{"formula": "BaPbRu2O6", "sg": "Imm2", "xc": "MACE-MPA-0 (machine-learned potential)", "lowest optical phonon at the zone centre (negative if imaginary) [cm⁻¹]": 18.38}
{"formula": "CdBe3S3Se", "sg": "P3m1", "xc": "DFT-PBEsol", "lowest optical phonon at the zone centre (negative if imaginary) [cm⁻¹]": 49.56, "mean electronic relative permittivity": 5.920, "long-wavelength refractive index (mean over directions)": 2.433, "birefringence (extraordinary less ordinary index)": 0.108}
{"formula": "rhombohedral Sn₃Ge₆Si", "sg": "R3m, #160", "xc": "GFN1-xTB (tight binding)", "lowest optical phonon at the zone centre (negative if imaginary) [cm⁻¹]": 26.84}
{"formula": "monoclinic InGaAl₂Se₆", "sg": "Cm, #8", "xc": "MACE-MPA-0 (machine-learned potential)", "lowest optical phonon at the zone centre (negative if imaginary) [cm⁻¹]": 41.47}
{"formula": "tetragonal Li₄AsH", "sg": "I4₁/a, #88", "xc": "r2SCAN+D3(BJ)-ATM", "lowest optical phonon at the zone centre (negative if imaginary) [cm⁻¹]": 80.30, "mean electronic relative permittivity": 6.146, "long-wavelength refractive index (mean over directions)": 2.479}
{"formula": "tetragonal BaCaHf₂O₆", "sg": "I4mm, #107", "xc": "MACE-MPA-0 (machine-learned potential)", "lowest optical phonon at the zone centre (negative if imaginary) [cm⁻¹]": -116.5}
{"formula": "monoclinic AgNi₂Al₃", "sg": "P2/m, #10", "xc": "PET-OMat-S (machine-learned potential)", "lowest optical phonon at the zone centre (negative if imaginary) [cm⁻¹]": 95.91}
{"formula": "hexagonal VN (vanadium mononitride)", "sg": "P6₃/mmc, #194", "case": "+1% biaxial strain in the (0001) plane, other dimensions held", "xc": "DFT-PBEsol", "lowest optical phonon at the zone centre (negative if imaginary) [cm⁻¹]": 244.6}
{"formula": "trigonal GeSi₂", "sg": "P3m1, #156", "case": "-0.8% biaxial strain in the (11-20) plane", "xc": "Tersoff (force field)", "lowest optical phonon at the zone centre (negative if imaginary) [cm⁻¹]": 105.2}
{"formula": "tetragonal HfZrO₄ (HZO)", "sg": "P4̄m2, #115", "xc": "optB88-vdW", "lowest optical phonon at the zone centre (negative if imaginary) [cm⁻¹]": 61.08}
{"formula": "cubic W₂Ni", "sg": "Fm3̄m, #225", "xc": "SevenNet-l3i5 (machine-learned potential)", "lowest optical phonon at the zone centre (negative if imaginary) [cm⁻¹]": 138.9}
{"formula": "tetragonal Lu₂VCrO₆", "sg": "P4/mmm, #123", "xc": "SevenNet-0 (machine-learned potential)", "lowest optical phonon at the zone centre (negative if imaginary) [cm⁻¹]": -247.6}
{"formula": "K3SI", "sg": "R3", "xc": "PET-MAD-S 1.6 (machine-learned potential)", "lowest optical phonon at the zone centre (negative if imaginary) [cm⁻¹]": 42.22}
{"formula": "orthorhombic HfPd", "sg": "Cmcm, #63", "case": "on the lattice of HfAl", "xc": "DFT-r2SCAN", "lowest optical phonon at the zone centre (negative if imaginary) [cm⁻¹]": 82.88}
{"formula": "tetragonal HfO₂ (hafnium dioxide)", "sg": "P4₂/nmc, #137", "case": "-1% biaxial strain in the (110) plane", "xc": "DFT-PBE", "lowest optical phonon at the zone centre (negative if imaginary) [cm⁻¹]": 65.62, "mean electronic relative permittivity": 5.044, "experiment": "unstrained HfO2 (phase not stated): electronic permittivity 4 (from refractive index squared)"}
{"formula": "trigonal MgZnSSe", "sg": "P3m1, #156", "xc": "DFT-PBEsol", "lowest optical phonon at the zone centre (negative if imaginary) [cm⁻¹]": 68.46, "mean electronic relative permittivity": 5.525, "long-wavelength refractive index (mean over directions)": 2.350}
{"formula": "orthorhombic SnSiO₄", "sg": "Pmma, #51", "xc": "rigid-ion Morse (force field)", "lowest optical phonon at the zone centre (negative if imaginary) [cm⁻¹]": -85.70}
{"formula": "tetragonal NbTiO₄", "sg": "P4/mmm, #123", "xc": "MACE-MPA-0 (machine-learned potential)", "lowest optical phonon at the zone centre (negative if imaginary) [cm⁻¹]": -235.1}
{"formula": "orthorhombic AgCuO", "sg": "Cmme, #67", "case": "+3.6% uniaxial strain along [001]", "xc": "DFT-PBE", "lowest optical phonon at the zone centre (negative if imaginary) [cm⁻¹]": 26.65}
{"formula": "beta-InSe", "sg": "P63/mmc", "case": "at 1.5 GPa", "xc": "PBE+D4", "lowest optical phonon at the zone centre (negative if imaginary) [cm⁻¹]": 19.03}
{"formula": "tetragonal Cr₃SiP", "sg": "P4̄2₁m, #113", "xc": "MACE-MPA-0 (machine-learned potential)", "lowest optical phonon at the zone centre (negative if imaginary) [cm⁻¹]": -109.1}
{"formula": "rutile stannic oxide", "sg": "P4₂/mnm, #136", "case": "-0.75% biaxial strain in the (110) plane", "xc": "DFT-r2SCAN", "lowest optical phonon at the zone centre (negative if imaginary) [cm⁻¹]": 107.9}
{"formula": "antiperovskite La₃InN", "sg": "Pm3̄m, #221", "case": "-1% biaxial strain in the (001) plane", "xc": "optB88-vdW", "lowest optical phonon at the zone centre (negative if imaginary) [cm⁻¹]": 77.58}
{"formula": "Ru3Rh", "sg": "Pm-3m", "case": "+3% biaxial strain in the (110) plane", "xc": "PET-MAD-S 1.6 (machine-learned potential)", "lowest optical phonon at the zone centre (negative if imaginary) [cm⁻¹]": 34.92}